V3N2 (R-3c, no. 167) | r2SCAN | average Bader volume per V atom: 9.9 Å³ | average Bader volume per N atom: 9.5 Å³